Computed values

Calculations on an unsupported 6-cation-layer HfO<sub>2</sub> (111) slab cleaved from the monoclinic P21/c phase (bare, 1 Si substituting Hf per 49 Å² of cell area, dopants in the first cation layer at the surface) with r2SCAN on r2SCAN+rVV10 geometries (remark: not checked against measurements) yield a Si dopant formation energy with α-cristobalite as the source and m-HfO<sub>2</sub> as the sink of 0.494 eV per Si and a change in E<sub>vac</sub>(dopant side) − E<sub>vac</sub>(far side) due to doping of 0.33 eV.
With r2SCAN+rVV10, we obtain for an unsupported 6-cation-layer Hf<sub>0.5</sub>Zr<sub>0.5</sub>O<sub>2</sub> (-111) slab cleaved from the monoclinic P21/c phase (Hf and Zr in alternate planes, 2×1 cell, bare, doped with 1 Si for Hf per 88 Å² cell, dopants in the second cation layer) (remark: not checked against measurements) a Si dopant formation energy with α-cristobalite as the source and m-HfO<sub>2</sub> as the sink of 2.165 eV per Si and a change in E<sub>vac</sub>(dopant side) − E<sub>vac</sub>(far side) due to doping of -0.17 eV.